SCAN+rVV10 run on Co3NiCu2 [P4mm], +0.5% biaxial strain in the (001) plane finished: net magnetization = 1.0 μB per atom
optPBE-vdW run on La2Ir3CuIn4 [P-4m2] finished: atomic volume = 23 Å³ per atom
SCAN run on TiP-type HfAs finished: D(E) averaged from about 0.2 eV below to about 0.2 eV above EF = 0.267 states/eV per atom
LDA run on ZnNa2SiS4 [Pc] finished: computed smallest direct gap = 3.321 eV
rVV10 run on TiTaAl [P63/mmc] finished: D(E) averaged from about 0.2 eV below to about 0.2 eV above EF = 0.411 states/eV per atom
r2SCAN-L run on Ga2AlSb3 [F222] finished: D(E) averaged from about 0.2 eV below to about 0.2 eV above EF = 0.360 states/eV per atom
vdW-DF-C09 run on SnSbF5 [P1] (remark: doubtful) finished: directional harmonic mean hole mass ⟨1/mh*⟩⁻¹ = 3.687 mₑ
PET-OMat-S (machine-learned potential) run on Co5PtCu [I4mm] finished: frequency of the lowest Γ-point optical mode (negative values denote imaginary frequencies) = 77.46 cm^-1
PET-OMat-S (machine-learned potential) run on Zn2NiSc3 [P4/mmm] finished: atomic volume = 18 Å³ per atom
SevenNet-0 (machine-learned potential) run on Ba2C2I [C2/c] (remark: doubtful: it relaxed to a cell whose proportions differ from the given one's by over 8%) finished: atomic volume = 33 Å³ per atom
r²SCAN run on Ni2CaSb2 [I4/mmm] finished: frequency of the lowest Γ-point optical mode (negative values denote imaginary frequencies) = -49.41 cm^-1
GGA-PBEsol run on Fe3Zn2Ge [R-3m], ↑↑↓ spin order finished: net magnetization = 0.2 μB per atom